Simulation summary

HSE06-D3(BJ)//r²SCAN+rVV10 gives the etch step (*N)3SiF + CHF3(g) → (*N)2SiF2 + *N(CHF2) (CHF3 breaking the Si-N back bond) on amorphous Si3N4 terminated with 4.3 F atoms and 4.3 NH groups per nm² (fourfold-coordinated Si, initially 1.58 Å from F and 1.73/1.77/1.80 Å from its N neighbors, 1.73 Å bond dissociates, 1.16 nm² simulation cell) (remark: not checked against measurements; its edge-sharing tetrahedra may be unusually reactive; one patch of a glass that a learned potential made; one site of one small amorphous model; the surface is metastable, as it has a lower form) a ΔE (separated reactants → product) of 0.88 eV.
optB88-vdW//rev-vdW-DF2 gives the reaction SiH(CH3)2* → SiHCH3* + CH3* on Ru(0001) (remark: not checked against measurements; a bond is so stretched that an adsorbate may be little more than its pieces) a reaction energy relative to isolated adsorbed species, without coadsorbate interactions of -0.36 eV.
HSE06-D3(BJ)//r²SCAN+rVV10 gives the reaction Mo(MeCp)(CO)2(NO) → Mo(CO)2(NO)* + MeCp* (Mo(MeCp)(CO)2(NO) = dicarbonyl(methylcyclopentadienyl)(nitrosyl)molybdenum) on amorphous TiO2 surface with an OH density of 4.1 nm⁻² (in-plane cell area 1.46 nm²) (remark: not checked against measurements; one patch of a glass that a learned potential made) a reaction energy to the adsorbed products relative to the separated reactants (annealed surface) of -0.33 eV.
optB88-vdW//r²SCAN+rVV10 predicts that the reaction O-H* + MoO2Cl2 → O-MoO2Cl* + HCl at a full inhibitor layer of hexanethiol (bound by HexSH + OH* → C6H13S* + H2O; 4.5 per nm²), less one molecule per cell, on amorphous Al2O3 surface with an OH density of 7.2 nm⁻² (in-plane cell area 1.11 nm²) (remark: not checked against measurements; one patch of a glass that a learned potential made; the separated products may be too high; the slab has a lower form) has an overall reaction energy, separated reactants to separated products of 0.34 eV.
optB88-vdW//rev-vdW-DF2 predicts that the reaction Pt(MeCp)(CH2)(CH3)2* → Pt(MeCp)(CH3)2* + CH2* on Pt(111) (remark: this method puts whole depositions too far uphill) has a reaction energy relative to isolated adsorbed species, without coadsorbate interactions of -0.44 eV.
rev-vdW-DF2 predicts that NH2NH(a) → NH2N(a) + H(a) on the Rh(111) facet (remark: not checked against measurements) has a reaction energy relative to isolated adsorbed species, without coadsorbate interactions of -0.04 eV.
optB88-vdW//r²SCAN+rVV10 predicts that the reaction O-H* + butanal → O-(butanal·H)* on OH-terminated a-MoO3 (4.1 OH/nm²) as a model for molybdenum native oxide (in-plane cell area 1.46 nm²) (remark: not checked against measurements; one patch of a glass that a learned potential made) has a reaction energy to the adsorbed products relative to the separated reactants (annealed surface) of -1.13 eV.
RPBE//r²SCAN+rVV10 gives the etch step *MoOF3 + *F → MoOF4(g) (the Mo is an adatom, and takes F from the terrace) on Mo(110) with 0.9 F/nm² on the terrace (1.12 nm² slab cell) (remark: not checked against measurements; other bonds change too) an energy change of reaction through to fully separated products of 2.46 eV, a reaction energy excluding product desorption of -0.21 eV, an E_des of the gaseous product of 2.67 eV and a ΔE_des of the volatile product from its most stable adsorbed configuration located of 1.99 eV.